With DFT-PBE, we obtain for WTa3Hf2C6 (C2, monoclinic) (+2% uniaxial strain along [100], other dimensions held) an electronic density of states near the Fermi level (within about 0.4 eV) of 0.310 states/eV per atom, a strain energy Es of 7.251 meV/atom and a σ_uniaxial (tensile > 0) of 10.68 GPa.
Calculations on NbMnB2 (Amm2) (spins alternating (100) planes) with DFT-PBE yield an electronic density of states near the Fermi level (within about 0.4 eV) of 0.532 states/eV per atom, a maximum local spin moment of 1.720 μ_B and an E − EFM (FM-initialized reference) of -8.90 meV per Mn atom.
Calculations on AlAgTl4H8 (Cmmm, orthorhombic) with DFT-PBE yield an electronic density of states near the Fermi level (within about 0.4 eV) of 0.229 states/eV per atom.
With DFT-PBE, we obtain for Ga5VTi (Pmc21, orthorhombic) (-1% biaxial strain in the (010) plane) an electronic density of states near the Fermi level (within about 0.4 eV) of 0.509 states/eV per atom, a strain energy Es of 2.628 meV/atom and an average in-plane stress (σxx + σyy)/2 (tensile > 0) of -2.483 GPa.
With DFT-r2SCAN, we obtain for Sn7Ge3Si6 (Pm) (+3% biaxial strain in the (010) plane) an electronic density of states near the Fermi level (within about 0.4 eV) of 0.161 states/eV per atom, a strain energy Es of 17.98 meV/atom and an average in-plane stress (σxx + σyy)/2 (tensile > 0) of 3.517 GPa.
With rVV10, we obtain for GeBi2Ga2Te7 (P-3m1, trigonal) an electronic density of states near the Fermi level (within about 0.4 eV) of 0.373 states/eV per atom.
Calculations on NbTi2CN2 (Amm2, orthorhombic) (-0.5% biaxial strain in the (100) plane) with DFT-PBEsol yield an electronic density of states near the Fermi level (within about 0.4 eV) of 0.365 states/eV per atom, a strain energy Es of 1.277 meV/atom and an average in-plane stress (σxx + σyy)/2 (tensile > 0) of -3.896 GPa.
Calculations on Ni4GeSi (Pmc21, orthorhombic) with DFT-PBEsol yield an electronic density of states near the Fermi level (within about 0.4 eV) of 0.434 states/eV per atom.
Calculations on NbHf3O8 (Pm-3m, cubic) with DFT (LDA) (remark: doubtful) yield an electronic density of states near the Fermi level (within about 0.4 eV) of 0.325 states/eV per atom.
With DFT-r2SCAN, we obtain for MoW2NbS5Te3 (Pm, monoclinic) an electronic density of states near the Fermi level (within about 0.4 eV) of 0.314 states/eV per atom.
Calculations on Ga2NP (Amm2, orthorhombic) with r²SCAN+rVV10 yield an electronic density of states near the Fermi level (within about 0.4 eV) of 0.081 states/eV per atom.
With PBE+D3(BJ), we obtain for ReMo3S8 (Imm2, orthorhombic) (+1% biaxial strain in the (010) plane) an electronic density of states near the Fermi level (within about 0.4 eV) of 0.252 states/eV per atom, a strain energy Es of 2.152 meV/atom and an average in-plane stress (σxx + σyy)/2 (tensile > 0) of 2.160 GPa.
With DFT-PBEsol, we obtain for VNb2N3 (C2/m, monoclinic) (+3% biaxial strain in the (001) plane, other dimensions held) an electronic density of states near the Fermi level (within about 0.4 eV) of 0.327 states/eV per atom, a strain energy Es of 40.47 meV/atom and an average in-plane stress (σxx + σyy)/2 (tensile > 0) of 20.85 GPa.
With DFT-PBE, we obtain for Pd3YN2I2 (Cc, monoclinic) an electronic density of states near the Fermi level (within about 0.4 eV) of 0.403 states/eV per atom.
With DFT-r2SCAN, we obtain for hexagonal Laves phase Cr2Hf an electronic density of states near the Fermi level (within about 0.4 eV) of 0.747 states/eV per atom.
With PBE+D4, we obtain for LiZnC12 (P6/mmm) (+1.6% biaxial strain in the (11-20) plane) an electronic density of states near the Fermi level (within about 0.4 eV) of 0.134 states/eV per atom.
Calculations on ZrTaSi2 (Pm) with DFT-PBE yield an electronic density of states near the Fermi level (within about 0.4 eV) of 0.443 states/eV per atom.
With MS2, we obtain for AlGaBiInSb4 (Aem2, orthorhombic) (-3% biaxial strain in the (100) plane) an electronic density of states near the Fermi level (within about 0.4 eV) of 0.268 states/eV per atom.
With WC, we obtain for Re2Mo2S5Se3 (Pm, monoclinic) (+4.5% shear strain between [010] and [001]) (remark: doubtful: the cells may differ in a second way, such as a distortion that only some of them made, so their differences needn't come from the stated change) an electronic density of states near the Fermi level (within about 0.4 eV) of 0.448 states/eV per atom.
Calculations on Cr3Al4C6 (R-3m, rhombohedral) with DFT-PBE yield an electronic density of states near the Fermi level (within about 0.4 eV) of 0.397 states/eV per atom, a spin polarisation in the vicinity of the Fermi level of 39.75 % and a maximum local spin moment of 1.925 μ_B.
Calculations on Ni2FeMnP2 (Pmn21, orthorhombic) with DFT-PBE yield an electronic density of states near the Fermi level (within about 0.4 eV) of 0.699 states/eV per atom, a spin polarisation in the vicinity of the Fermi level of -49.45 % and a maximum local spin moment of 2.113 μ_B.
With r²SCAN+rVV10, we obtain for ReMoTe4 (C2/m, monoclinic) (+2.4% uniaxial strain along [010]) an electronic density of states near the Fermi level (within about 0.4 eV) of 0.404 states/eV per atom.
Calculations on Ni5Co4Fe3 (P2/m, monoclinic) (+3% shear strain between [001] and [010]) with DFT-PBEsol yield an electronic density of states near the Fermi level (within about 0.4 eV) of 0.911 states/eV per atom, a spin polarisation in the vicinity of the Fermi level of -41.93 %, a maximum local spin moment of 2.651 μ_B, a strain energy Es of 5.219 meV/atom and a stress in shear of 5.275 GPa.
Calculations on Nb4Ta3N7 (C2/m, monoclinic) with DFT-PBE yield an electronic density of states near the Fermi level (within about 0.4 eV) of 0.388 states/eV per atom.
With GFN1-xTB (tight binding), we obtain for Ge11C (P3m1) (+0.8% biaxial strain in the (0001) plane) an electronic density of states near the Fermi level (within about 0.4 eV) of 0.148 states/eV per atom, a strain energy Es of 1.456 meV/atom and an average in-plane stress (σxx + σyy)/2 (tensile > 0) of 1.193 GPa.
With DFT (LDA), we obtain for RuCo2NiSi8 (C2/m) an electronic density of states near the Fermi level (within about 0.4 eV) of 0.367 states/eV per atom.
With RPBE, we obtain for Nb3CP2 (P-3m1, trigonal) an electronic density of states near the Fermi level (within about 0.4 eV) of 0.673 states/eV per atom.
With PBE+D3(BJ), we obtain for Mo2Sn2S7Se (P3m1, trigonal) (+1.5% uniaxial strain along [11-20], other dimensions held) an electronic density of states near the Fermi level (within about 0.4 eV) of 0.190 states/eV per atom, a strain energy Es of 2.090 meV/atom and a σ_uniaxial (tensile > 0) of 2.313 GPa.
Calculations on NbTaSSe3 (P3m1, trigonal) (+3% biaxial strain in the (0001) plane, other dimensions held) with DFT-r2SCAN (remark: doubtful) yield an electronic density of states near the Fermi level (within about 0.4 eV) of 0.683 states/eV per atom.
With DFT-PBE, we obtain for InLiC12 (P6/mmm, hexagonal) (remark: doubtful: it relaxed to a cell whose proportions differ from the given one's by over 8%) an electronic density of states near the Fermi level (within about 0.4 eV) of 0.238 states/eV per atom.
With r²SCAN+rVV10, we obtain for Ga3B3N5P (P3m1) (on the lattice of Al3B3N5P) an electronic density of states near the Fermi level (within about 0.4 eV) of 0.119 states/eV per atom.
With DFT-PBE, we obtain for WNbTa2O8 (C2/m, monoclinic) (C2/m order) an electronic density of states near the Fermi level (within about 0.4 eV) of 0.452 states/eV per atom.